Formula	Symmetry	Case	Functional	Remark	Result
InGaZnO4	P2/m	Sn on In's site next to a vacancy of O, with its cations ordered, on the In site with 6 O neighbours at a mean 2.19 Å and the O site with 1 Ga + 3 In neighbours at a mean 2.15 Å, net spin 0 μB at charge +3 and 1 μB at charge +2, in a metastable form at charge +2	DD-r2SCAN	one charge is never the lowest (negative U); the pair isn't bound at some charges; from an extrapolated curve; such values missed their lab check	lattice relaxation energy in charge state +2, starting from the relaxed structure of charge state +3 1.01 eV
SiOCH, modeled as methylated amorphous SiO2 with 2.8 Si-CH3 and 1.4 OH per nm²	-	HfI4 adsorbed, 1.45 nm² surface unit cell	r2SCAN+rVV10	one patch of a glass that a learned potential made; the slab may have a lower form	μ_cell(after adsorption) − μ_cell(before adsorption), positive for the positive end outward -0.78 e Å; ZPVE contribution to the adsorption energy 0.00 eV; harmonic entropy change of adsorption, ΔS_ads(250 °C, 1 bar) -194 J/(mol K)